First-principles data

Compound & Case & Theory & Result \\
\hline
Sr:Hf0.5Zr0.5O2 in the antipolar Pbca phase, 3.12 cation% Sr, with compensating V_O on 1.56% of O sites & clamped to the polar phase's (111) plane at +1% biaxial strain, in its own lowest orientation, one quasi-random Zr16Hf15SrO63 cell & r2SCAN+rVV10 & average AIM (Bader) charge of Sr 1.60 e; average AIM (Bader) charge of Hf 2.73 e; average AIM (Bader) charge of Zr 2.69 e; average AIM (Bader) charge of O -1.36 e \\
strontium and tungsten co-doped Hf0.5Zr0.5O2, monoclinic P21/c polymorph, 3.12% and 3.12% of cation sites respectively & stress-free, one quasi-random Hf15Zr15SrWO64 cell & r2SCAN+rVV10 & average AIM (Bader) charge of Sr 1.58 e; average AIM (Bader) charge of Hf 2.72 e; average AIM (Bader) charge of Zr 2.68 e; average AIM (Bader) charge of W 3.13 e; average AIM (Bader) charge of O -1.34 e \\
Sr-doped m-HfO2 (space group P21/c), 3.12 cat.% Sr, with 1.56% compensating and 1.56% uncompensated vacancies on the O sites & stress-free, one quasi-random Hf31SrO62 cell & r2SCAN+rVV10 & average AIM (Bader) charge of Sr 1.52 e; average AIM (Bader) charge of Hf 2.68 e; average AIM (Bader) charge of O -1.36 e \\
cation-codoped polar orthorhombic HfO2 containing Sr (3.12% of cation sites) and Mo (3.12% of cation sites) & stress-free, one quasi-random Hf30SrMoO64 cell & r2SCAN+rVV10 & average AIM (Bader) charge of Sr 1.59 e; average AIM (Bader) charge of Hf 2.73 e; average AIM (Bader) charge of Mo 2.85 e; average AIM (Bader) charge of O -1.35 e \\